Computed values

1. zirconium disilicide (ZrSi2) in C2/c, No. 15, In_Zr center, 1 in 10: DFT-HSE06 (remark: doubtful: it includes the strain energy of another functional's geometry) substitution energy 5.4 eV
2. Co2TiSc in Fm-3m, No. 225: DFT-r2SCAN magnetization M 0.3 μB per atom
3. GaAl2N3 in C2/m, (100) surface, 18.5 Å film: DFT-r2SCAN E_vac − E_VBM 4.8 eV
4. Mo3TiZr2N6 in P312, No. 149, V_Mo^{×} center (site 1 of 3), 36-atom cell: DFT-HSE06 DOS within ~0.4 eV of E_F 0.229 states/eV per atom
5. NbTe3 in Cmcm, No. 63, atomically thin sheet, 1 layer: rev-vdW-DF2 electron work function 5.0 eV
6. anti-Ruddlesden–Popper Bi2Ca4O, S_O center, 1 in 5: DFT-PBEsol theoretical largest energy gap near the Fermi level 0.774 eV, theoretical occupied-unoccupied gap 0.774 eV
7. AlAg2 in P2_1/m, No. 11, (0 1 0) face, 6.0 Å film: HISS (remark: doubtful: it includes the strain energy of another functional's geometry) surface energy 1.0 J/m^2
8. AgSbS in Pnma, No. 62, (1 0 0) face, 18.5 Å film: r2SCAN+D3(BJ)-ATM surface energy 0.4 J/m^2
9. Nb3AsS6 in P2_1/m, No. 11: DFT-r2SCAN heat of formation -0.9 eV atom⁻¹
10. RhTa8 in I4/mmm, No. 139, (1 1 0) face, 13.6 Å film: HSEsol theoretical bandgap energy 0.0 eV
11. WPt2Ni2 in C2/m, (001) surface, 8.6 Å film: BEEF-vdW electron work function 5.1 eV
12. CuIrLa2Mg4 in Amm2, No. 38, V_Mg^{×} center (next to 2 Cu, 1 Ir, 5 La and 4 Mg), 24-atom cell: TM DOS within ~0.4 eV of E_F 0.648 states/eV per atom
13. fct PtCo, Ti_Pt center, 1 in 16: DFT-PBEsol (remark: doubtful) DOS within ~0.4 eV of E_F 1.176 states/eV per atom, spin polarization near E_F -53.32 %, net magnetic moment of the simulation cell (spin only) 32.35 μB, highest spin magnetic moment among all atomic sites 1.808 μB
14. ZnHgBe2Se4 in Cm, No. 8, (0 1 0) face, 5.8 Å film: PBEsol+D3(BJ) theoretical minimum direct band gap 1.866 eV
15. FeAl3Si2 in Pbcn, Ga substituting for Al (10-fold site), 1 in 12: r2SCAN+rVV10 DOS within ~0.4 eV of E_F 0.248 states/eV per atom
16. NiWTi2 in P4/mmm, No. 123, (1 1 0) face, 8.8 Å film: DFT-PBEsol theoretical bandgap energy 0.0 eV
17. ZnCd4STe4 in R3m, No. 160: DFT-HSE06 heat of formation -0.6 eV atom⁻¹
18. In5Ga3Te2Se6 in Cm, sheet, 1 layer: HSE12s+SOC (remark: doubtful) E_vac − E_VBM 6.2 eV
19. PdMoTi2 in P4/mmm, No. 123, W_Mo center, 1 in 8: DFT-r2SCAN unit cell dimension a 3.166 Å, length of lattice vector c 6.242 Å, average distance from the dopant site to its 8 nearest neighbors 2.695 Å, lattice volume change on a per-atom basis 0.079 %
20. ordered FeSi0.75Ge1.25 in C2, No. 5: DFT-PBEsol Hill shear modulus 66.32 GPa, Young's modulus (Voigt–Reuss–Hill average) 171.5 GPa, largest normal-mode wavenumber at the simulation cell's Brillouin-zone center 459.3 cm^-1, energy relative to the composition-weighted average of FeGe2 and FeSi2 in their P42/mnm forms 14.36 meV/atom, VRH Poisson's ratio 0.293, aggregate compressional wave velocity V_P 6.155 km s⁻¹
21. Sc2MnS4 in Fd-3m, neutral Sc vacancy, 28-atom cell: PBEsol+DMFT (remark: not the ground state) highest long-lived on-site d-electron moment in the paramagnetic (PM) phase 4.668 μB, largest instantaneous d-electron local moment 4.706 μB
22. ZnCa in Cmcm, No. 63, H_i^{×} center, 24-atom cell: DFT-PBEsol DOS within ~0.4 eV of E_F 0.734 states/eV per atom
23. Hf5AlPb2, (101) film, about 7 Å thick, with Ge for the outermost Pb: DFT-HSE06 DOS within ~0.2 eV of E_F 0.558 states/eV per atom
24. ThOI2 in R3m, No. 160, atomically thin sheet, 4 layers: DFT (LDA) (remark: doubtful) E_vac − E_VBM 5.9 eV
25. Sn2AuSb in R3m, No. 160, (11-20) face, 6.2 Å film: PBEsol+D3(BJ) theoretical bandgap energy 0.0 eV
26. AlGa2InSb4 in Amm2, No. 38, Al_Ga^{×} center, 32-atom cell: DSH+SOC theoretical largest energy gap near the Fermi level 0.675 eV, theoretical occupied-unoccupied gap 0.675 eV
27. CoCeSb2 in P4/nmm, No. 129, (1 0 0) face, 6.5 Å film: PBEsol+SOC electron work function 3.7 eV
28. Ba4Cu3O6Se in Im-3m, neutral Ar interstitial, 28-atom cell: DFT-PBEsol DOS within ~0.4 eV of E_F 0.188 states/eV per atom
29. Hf2RuSi2 in P4/mbm, (100) surface, 15.6 Å film: DFT-r2SCAN theoretical bandgap energy 0.0 eV
30. A15 triniobium germanide, Mg_Nb center, 16.7% Mg: r2SCAN+D3(BJ) DOS within ~0.4 eV of E_F 0.653 states/eV per atom
31. VMo3S3Te5 in P1, No. 1, Ta_Mo center (site 1 of 3), 1 in 6: DFT (LDA) (remark: doubtful: it includes the strain energy of another functional's geometry) substitution energy -0.6 eV
32. SnCa2Se4 in Pbam, No. 55, (0 1 0) face, 5.8 Å film: DFT-r2SCAN E_vac − E_CBM 4.1 eV